Simulation summary

HSE06 hybrid DFT gives MoRh2Zn (I4/mmm) (on the lattice of TaRh2Zn) a density of states within about 0.2 eV of the Fermi level of 0.580 states/eV per atom and a mean Fermi velocity of 3.274 10⁵ m/s. BEEF-vdW predicts that Ca3Ag2Al (Cmmm) has a computed band gap of 0.00 eV. SG4 predicts that NbMoB2 (Pmc21) has a formation energy of -0.73 eV/atom. GAM predicts that ordered Ga0.8Al0.2As0.4Sb0.6 (Cm) has a formation energy of -0.10 eV/atom. r2SCAN meta-GGA predicts that Cs2KRuH6 (Fm-3m) (remark: doubtful: the run may have ended in a false, metastable or unconverged electronic or spin state; without LO-TO splitting) has a highest zone-center phonon of 1956 cm-1. r2SCAN+rVV10 gives AcF2I (P-3m1) (-1.6% [1-100] uniaxial strain) a volume of 23.8 Å³/atom. r2SCAN+D4 gives α-magnesium chloride ([1-100]–[11-20] shear strain: +1.8%) an energy relative to the unstrained cell of 0.654 meV/atom and a shear stress of 0.520 GPa. r2SCAN meta-GGA gives tetragonal scheelite bismuth vanadate ((110) in-plane biaxial strain of +3%, no out-of-plane cell relaxation) (remark: doubtful: two programs disagree under PBEsol) a shortest distance from V to its first shell of neighbours of 1.682 Å. DFT (PBEsol) predicts that ZrV3Ru4 (Im-3m) has an energy of mixing from VRu and ZrRu in the Pm-3m structure of 85.47 meV/atom, a Poisson's ratio (Hill average) of 0.337, a longitudinal speed of sound in a polycrystal of 6.101 km/s, a transverse speed of sound in a polycrystal of 3.028 km/s and an elastic Debye temperature of 419.0 K. HSE06 hybrid DFT predicts that Cs2TiCl4Br2 (C2/m) (with the lattice vectors of Cs2HfCl4Br2) has a computed smallest direct gap of 3.272 eV. MACE-MPA-0 (machine-learned potential) predicts that Nb2RuAl3 (P63/mmc) has a bulk modulus of 142 GPa. DFT (PBEsol) gives ordered Ga0.5Al0.5P (I-42d) (remark: without LO-TO splitting) a highest zone-center phonon of 439 cm-1. evGW0@r2SCAN gives Ba3SrNb2O9 (P-3m1) a computed band gap of 4.89 eV. PET-OMat-S (machine-learned potential) gives ordered TaNbGe0.5Si0.5 (P4mm) (remark: without LO-TO splitting) a highest zone-center phonon of 381 cm-1. DFT-LDA gives delafossite silver aluminate (R-3m) a lowest optical phonon at the zone centre (negative if imaginary) of 104.3 cm⁻¹, a mean electronic relative permittivity of 5.984, a long-wavelength refractive index (mean over directions) of 2.446 and a birefringence (extraordinary less ordinary index) of -0.227. r2SCAN meta-GGA predicts that TaMnIrRh (Pmmm) (remark: doubtful: it relaxed to a cell whose proportions differ from the given one's by over 8%) has a density of states within about 0.4 eV of the Fermi level of 0.508 states/eV per atom, a spin polarisation near the Fermi level of -44.17 %, a highest zone-centre vibration of the computed cell of 249.5 cm⁻¹, a largest spin moment on one atom of 3.786 μB and an energy of mixing from TaMnIr2 and TaMnRh2 in the P4/mmm structure of -6.606 meV/atom.